r²SCAN predicts that an O vacancy with added 2 H near the interface of orthorhombic Hf0.5Zr0.5O2(100) on amorphous Al2O3 (0.0 Å into the amorphous Al2O3 from interface 1) (remark: one site in one model; a metastable level in HSE06; the passivant doesn't stay bonded at the defect; a nearby site is lower; a lower state of another sort isn't counted; its depth differs with its charge; the same calculation in HSE06 missed its lab check) has an ε(+4/+3) − E_VBM (orthorhombic Hf₀.₅Zr₀.₅O₂) of 3.35 eV. r²SCAN+rVV10 gives the removal of one surface atom as SiI3(g) on initially bare Si(100), with buckled dimers (p(2×2)), after adsorbing 8.5 I per nm² (1.18 nm² cell) (remark: not checked against measurements; a rebuilt layer, which a real surface needn't reach; an upper bound) an E_rem, lowest value among the sites found, any ligands sourced from the surface of 1.50 eV. r²SCAN+rVV10//rev-vdW-DF2 gives HfF4 adsorbed on Hf/N-terminated HfN(100) (remark: the same calculation in rev-vdW-DF2 missed its lab check) an E_ad (negative = bound) of -3.99 eV and a formation energy w.r.t. Hf(s) + HF(g) + H₂(g) of -10.60 eV. ωB97M-V/SMD//B3LYP-D4 gives the aqueous cleavage of the Al-O bond of AlF2(H2O)-OAl(OH)2(H2O) (a cluster model of Al2O3) by HF (3 further explicit waters, etchant at 1 mol/L, a path on which the metal first binds the new group) (remark: this method missed its lab check; the change with temperature is unreliable; the metal has fewer neighbors than in many solids, so may react far more easily than its film; the metal may hold too few waters; ωB97M-V's barriers on metals are below measured ones; forms with a further bridge, which can be much lower, were left out) a ΔG‡ at 80 °C (maximum rise in G from the reactants or any prior minimum) of 37.6 kJ/mol and a base-10 logarithm of the per-bond Eyring rate in s⁻¹ at 80 °C and an etchant concentration of 1 mol L⁻¹ of 7.3. RPBE predicts that one Al adatom on F/TiN(111) (θ_F = 1 ML, F on the sites of the next N layer) (unreacted with the surface) (remark: the same calculation in r2SCAN+rVV10 missed its lab check; the intact adatom is only metastable; an idealized termination) has a single-atom adsorption strength relative to the gas-phase atom (higher = more strongly bound) of 1.00 eV. r²SCAN molecular dynamics predicts that the recoil ejection of GaF2 from the surface of OH-terminated a-InGaZnO₄, reconstructed, then dosed with HF at 6.9 nm⁻² (one run with GaF₂ recoiling as a unit at an initial 11.92 eV along the outward normal, bound to the surface by 2 Ga–O bonds, its Ga starting 1.08 Å below the uppermost atom, 1.16 nm² supercell at 0 K) (remark: a learned potential made the glass) has a z(11.8 fs) − z(0) for GaF₂ of 0.530 Å, a z(23.8 fs) − z(0) for GaF₂ of 1.02 Å, a z(38.8 fs) − z(0) for GaF₂ of 1.53 Å, a z(56.8 fs) − z(0) for GaF₂ of 2.01 Å, a z(82.3 fs) − z(0) for GaF₂ of 2.52 Å and a z(113.8 fs) − z(0) for GaF₂ of 3.00 Å. binary-encounter-Bethe (BEB) theory on G0W0 levels//ωB97X-D3(BJ) gives gaseous Zn(OEt)2 (name: diethoxozinc) (remark: not checked against measurements) an electron energy at the peak of the ionisation cross section of 86 eV. r²SCAN-D4//rev-vdW-DF2 predicts that solid Mg(C2H12B2N)2(thf) (C2H12B2N has SMILES [BH3-][N+]([BH3-])(C)C) (molecular crystal, space group Cc, 2 formula units per primitive cell) (remark: the same calculation in rev-vdW-DF2 missed its lab check on differences between like compounds) has a sublimation enthalpy ΔH_sub at 298 K of 100.1 kJ/mol. HSE06 at r²SCAN's lattice gives Sn_Zn-Al_Zn in wurtzite zinc oxide (charge +1, Cs symmetry, local vibrational mode: the highest of 7, mainly a stretch of O-Al) (remark: its lab check passed, but had no case like this; the structure may be metastable in r2SCAN) a harmonic wavenumber ν̃ of 748 cm^-1. HSE predicts that Nb on Mo's site beside F on S's site in free-standing monolayer 2H-MoS2 (remark: a lower bound, as the guest's own compounds aren't counted; not checked against measurements) has a Mo-rich neutral formation energy relative to bcc Nb for Nb and gas-phase F₂ for F of -3.87 eV and a S-rich neutral formation energy relative to bcc Nb for Nb and gas-phase F₂ for F of -5.33 eV. RPBE//rev-vdW-DF2 gives the decomposition of surface-bound CH₃C(O)CHCCCH to surface-bound CH₂C(O)CHCCCH and hydrogen adatom on Rh(100) an E_TS − E_IS, with the adsorbed reactant as initial state of 0.56 eV. optB88-vdW//rev-vdW-DF2 gives EtCp adsorbed on Ni/Si-terminated NiSi(111) precovered with 1.9 (EtCp) per nm² (A = 1.54 nm²) (remark: the same calculation in rev-vdW-DF2 missed its lab check on clean surfaces; the clean surface's cell may differ in width) a shift in adsorption energy vs. the clean surface (positive if weaker) of 0.04 eV. DD-RSH-CAM predicts that Ag_Ta in LiNbO3-type lithium tantalate (remark: a further charge may be stable) has a lowest stable charge state q of -4 e. r²SCAN predicts that interstitial Si near the interface of HfO2/SiO2 on Si(001) (2.5 Å into the amorphous HfO2 from interface 2, the first interface of SiO2 with HfO2, bonded to 1 Hf + 3 O at charge +2, bonded to 1 Hf + 3 O at charge 0, Fermi level at the VBM of Si, against Si) (remark: one site in one model; not checked against measurements) has a defect formation energy in charge state +1 of 1.42 eV. HSE06+D3(BJ) gives interstitial O near the interface of amorphous HfO2 on monolayer MoS2 (5.5 Å into the amorphous HfO2 from interface 1, bonded to 1 Hf + 1 O at charge +1, bonded to 3 Hf at charge -2) (remark: one site in one model; the defect moves or rebonds away from this site; its depth differs with its charge) a net spin moment of the cell at charge -2 of 0.00 Bohr magnetons, a d(O–Hf), shortest bond of the O atom, q = -2 of 1.973 Å and an IAO partial charge on O (charge state -2) of -0.75 e. r²SCAN+rVV10 on rev-vdW-DF2 geometries predicts that an ordered monolayer of the amine C18H39N (R-NH2 → RNH2*, R = octadecyl) on clean copper (110) surface (remark: this kind of calculation missed its lab check) has an energetically most favorable coverage on a per-molecule basis (out of 3.72, 4.46 and 5.58) of 4.46 molecules/nm².